First-principles data

At the PBEsol with ACBN0's U's level, KLaReTcO6 (C2/m) shows a calculated ACBN0 band gap of 0.52 eV.